With SevenNet-l3i5 (machine-learned potential), we obtain for Nb5Mo3 (space group P4/mmm) (-1% biaxial strain in the (100) plane) (remark: without LO-TO splitting) an ω_max(Γ) of 195 cm⁻¹.

Calculations on tetragonal BaPt2Zn2 (space group I4/mmm, tetragonal) with SevenNet-0 (machine-learned potential) yield an average volume per atom of 21 Å^3/atom.

With PET-OMat-S (machine-learned potential), we obtain for orthorhombic Sr2ZnBi2 (space group Cmc21, orthorhombic) (remark: without LO-TO splitting) an ω_max(Γ) of 140 cm⁻¹.

With HSE06 hybrid DFT, we obtain for Sc2InAl2N5 (space group C2/m) (+1% biaxial strain in the (001) plane) a calculated band-gap energy of 2.9 eV.

Calculations on Rh2In2Sn (space group P-3m1) (-3% biaxial strain in the (0001) plane) with BLYP (remark: doubtful) yield a total energy per atom referenced to zero strain of 9.753 meV per atom.

With WC, we obtain for hexagonal BaAuSn (space group P-6m2, hexagonal) (remark: without LO-TO splitting) an ω_max(Γ) of 145 cm⁻¹.

With DFT-LDA, we obtain for tetragonal Zr3FeZn2 (space group P4/mmm, tetragonal) a magnetic moment per atom of 0.1 Bohr magnetons per atom.

Calculations on rhombohedral NaRhO2 (space group R3m, rhombohedral) with mBEEF yield a ΔEf of -1.4 eV atom⁻¹.

Calculations on C40 TiSi2 with r2SCAN meta-GGA yield a density of states within about 0.2 eV of the Fermi energy of 0.368 states/eV per atom.

Calculations on BiTeF (space group P63mc) with HSE06 hybrid DFT (remark: doubtful: it includes the strain energy of another functional's geometry) yield a ΔEf of -1.1 eV atom⁻¹.

Calculations on Cs2KZrOH5 (space group I4mm) (-0.5% uniaxial strain along [100]) with HSE06 hybrid DFT yield a calculated band-gap energy of 3.1 eV.

With DFT-LDA, we obtain for orthorhombic W2Cr3Fe (space group Amm2, orthorhombic) (lattice fixed to that of W2Cr3Mo) a density of states within about 0.2 eV of the Fermi energy of 1.128 states/eV per atom, a spin polarisation near the Fermi level of 35.48 % and a highest spin magnetic moment among all atomic sites of 1.641 μ_B.